Calculated properties

We ran DFT (r2SCAN) on tetragonal KNaGa$_{2}$Te$_{4}$ (#97) (under uniaxial strain of +2% in the [110] direction) and found that its strain energy per atom is 1.309 meV/atom and its uniaxial stress (+ tensile, − compressive) is 0.664 GPa. When Ba2SrTi3O9 (P4mm) is calculated with hybrid DFT (HSE06), the calculated minimum direct band gap is 3.707 eV. When hexagonal CuAlS$_{2}$ (#194) (fixed CuGaS$_{2}$ cell) is calculated with DFT-PBEsol, the wavenumber of the lowest-lying optical phonon at the Brillouin zone centre (negative if imaginary) is 31.44 cm-1, the one-third of the trace of the high-frequency dielectric tensor is 6.916 and the static refractive index n(0) averaged over directions is 2.630. Experiment gives unstrained CuAlS2 (chalcopyrite, I-42d) a refractive index of 2.4. We ran DFT (r2SCAN) on orthorhombic GeO$_{2}$ (#56) ((001) biaxial strain, ε = +1.5%) and found that its strain energy per atom is 2.490 meV/atom and its mean in-plane normal stress in the tension-positive convention is 1.982 GPa. When AuCu3-type ScIn$_{3}$ ((111) biaxial strain, ε = -0.5%) is calculated with DFT (r2SCAN) (remark: doubtful), the density of states N(E) averaged over approximately E$_{F}$ ± 0.2 eV is 0.483 states/eV per atom and the average band velocity magnitude at E$_{F}$ is 6.055 10⁵ m/s. When orthorhombic Rb$_{2}$SrSnIBr$_{5}$ (#47) (external pressure of 0.5 GPa) is calculated with DFT-PBEsol, the calculated minimum direct band gap is 1.039 eV. When VTaO4 (I41md) is calculated with BLYP, the density of states N(E) averaged over approximately E$_{F}$ ± 0.4 eV is 0.334 states/eV per atom, the degree of spin polarisation around E$_{F}$ is 98.29 % and the maximum local spin moment is 1.762 μ_B. When monoclinic TaVSi$_{4}$ (#3) is calculated with DFT (r2SCAN), the density of states N(E) averaged over approximately E$_{F}$ ± 0.4 eV is 0.356 states/eV per atom. We ran PBE+D3(BJ) on rhombohedral BiSbS$_{3}$ (#160) and found that its density ρ is 5.792 g/cm3, its mean nearest-neighbour (NN) spacing is 2.734 Å, its lattice parameter along the a axis is 3.945 Å, its unit cell dimension c is 27.25 Å and its mean first-shell distance at the S site is 2.807 Å. When a sheet of SnO (+1% biaxial strain in its plane) is calculated with SevenNet-l3i5 (machine-learned potential), the wavenumber of the lowest-lying optical phonon at the Brillouin zone centre (negative if imaginary) is 89.57 cm-1. When tetragonal SnZnO$_{2}$ (#99) is calculated with HSE03, the calculated minimum direct band gap is 2.470 eV. When cubic ScCd (#221) (fixed ScRu cell) is calculated with DFT-PBEsol, the mean nearest-neighbour (NN) spacing is 2.744 Å and the mean bond length between the Cd site and its 8 nearest neighbours is 2.744 Å. We ran PET-OMAD-S (machine-learned potential) on trigonal CuInO$_{2}$ (#156) (under uniaxial strain of +3% in the [0001] direction) and found that its strain energy per atom is 3.101 meV/atom and its uniaxial stress (+ tensile, − compressive) is 2.429 GPa. We ran DFT-PBEsol on BiCl3 (Pm-3m) and found that its wavenumber of the lowest-lying optical phonon at the Brillouin zone centre (negative if imaginary) is -27.40 cm-1 and its double refraction (n$_{e}$ − n$_{o}$) is 0.000. We ran PBE+U on monoclinic InFe$_{2}$GaO$_{5}$ (#15) and found that its lattice parameter along the a axis is 3.435 Å, its unit-cell edge length b is 5.859 Å, its unit cell dimension c is 22.65 Å and its lattice parameter β (conventional cell) is 91.50 deg. We ran DFT-PBEsol on monoclinic LaCu$_{2}$AlO$_{4}$ (#12) (external pressure of 5 GPa) (remark: doubtful) and found that its harmonic average of the effective mass of holes over crystal directions is 2.652 mₑ. We ran DFT-PBE on tetragonal Pb$_{2}$InTaO$_{6}$ (#123) (remark: doubtful) and found that its harmonic average of the effective mass of holes over crystal directions is 0.713 mₑ. When cubic Li$_{2}$AgGe (#225) is calculated with DFT (LDA), the bulk modulus B$_{0}$ is 66 GPa. When TiTaRuCo (Pmmm) is calculated with DFT-PBEsol, the E$_{form}$ is -0.38 eV/atom. When monoclinic Na$_{6}$BiSbO$_{8}$ (#3) is calculated with DFT-PBE, the V/N is 13.4 Å^3/atom. We ran WC on tetragonal Fe$_{9}$PtNi$_{2}$ (#123) (external pressure of 15 GPa) and found that its magnetic moment is 1.92 Bohr magnetons per atom. When RuFe2Pd (P4/mmm) (-0.8% biaxial strain in the (001) plane) is calculated with DFT-PBE (remark: doubtful), the strain perpendicular to the (001) plane is 1.158 %. When tetragonal ScAlN$_{2}$ (#123) ((001) biaxial strain, ε = +2%) is calculated with GW (G₀W₀@PBE), the calculated minimum direct band gap is 1.832 eV. We ran SevenNet-l3i5 (machine-learned potential) on cubic BaZrO3 (Pm-3m) (started as R3m) and found that its E − E(P63/mmc) is -53.62 meV/atom.